Simulation summary

[PBEsol, harmonic] Mg3Rh4As (No. 229), element: As: PBEsol rms displacement of As along one axis at 298 K = 0.075 Å
[PBEsol, harmonic] Li3Sc3Ge2As (No. 189), element: As: PBEsol rms displacement of As along one axis at 298 K = 0.106 Å